Task: estimate the DFT-HSE06 result for Au2Al2SeS3 (space group C2, no. 5) (in the unit cell of Ag2Al2SeS3).
Answer: nearest-neighbor distance averaged over all atoms 2.316 angstrom and average nearest-neighbor distance at the 4-coordinate Au site 2.678 angstrom

Q: What does DFT-r2SCAN give for CaAg2 (space group Imma, no. 74) (under biaxial strain of +3% in the (010) plane, other dimensions fixed)?
A: The nearest-neighbor distance averaged over all atoms is 2.969 angstrom, the minimum first-shell distance around Ag is 2.815 angstrom and the largest Ag–ligand distance in the first coordination shell is 3.507 angstrom.

Q: What does DFT-r2SCAN give for strontium hexafluorogermanate (space group Fm-3m, no. 225) (under biaxial strain of +2.4% in the (111) plane, other dimensions fixed)?
A: The nearest-neighbor distance averaged over all atoms is 1.891 angstrom, the minimum first-shell distance around F is 1.809 angstrom and the largest F–ligand distance in the first coordination shell is 1.809 angstrom.

Task: estimate the DFT-r2SCAN result for SrMgGa3 (space group I-4m2, no. 119) (in the unit cell of SrMgAl3).
Answer: nearest-neighbor distance averaged over all atoms 2.837 angstrom and first-shell ⟨d⟩ at the Ga site 2.750 angstrom